Calculated properties

With WC, we obtain for Y2AlGaO6 (space group R-3) (remark: doubtful: it includes the strain energy of another functional's geometry) a mixing energy relative to YAlO$_{3}$ and YGaO$_{3}$ in the R-3c structure of 3.345 meV/atom.